{"compound": "sapphire (Al₂O₃)", "system": "defect pair of a C atom occupying an Al lattice site and a H interstitial (C_Al–Hᵢ), charge +1, spin 1/2, about C1 symmetry, nucleus: C with 3 O at 1.38 to 1.40 Å, part of the defect and with the most spin", "method": "r2SCAN on HSE06 geometries", "remark": "this charge is never the stable one; in a test radical the isotropic part was over 25% off the all-electron value", "isotropic ¹³C hyperfine coupling a [MHz]": 476, "axial ¹³C hyperfine coupling b (A∥ = a + 2b) [MHz]": 82.0}
{"compound": "4H-SiC", "system": "defect pair of a P atom occupying a Si lattice site and a C self-interstitial (P_Si–Cᵢ), 4H polytype, charge 0, spin 1/2, on the hexagonal site of Si, about Cs symmetry, nucleus: C with 1 C at 1.40 Å and 3 Si at 1.83 to 1.88 Å, 1.4 Å from the atom with the most spin", "method": "r2SCAN on HSE06 geometries", "remark": "in a test radical the isotropic part was over 25% off the all-electron value", "isotropic ¹³C hyperfine coupling a [MHz]": 3.82, "axial ¹³C hyperfine coupling b (A∥ = a + 2b) [MHz]": 11.8}
{"compound": "C", "space_group": "Fd-3m", "system": "B on C's site next to a vacancy of C, charge -1, spin 1, about C3v symmetry, nucleus: C with 4 C at 1.54 to 1.56 Å, 2.46 Å from the atom with the most spin, mean of 3 alike", "method": "r2SCAN on HSE06 geometries", "remark": "in a test radical the isotropic part was over 25% off the all-electron value", "isotropic ¹³C hyperfine coupling a [MHz]": 14.9, "axial ¹³C hyperfine coupling b (A∥ = a + 2b) [MHz]": 2.00}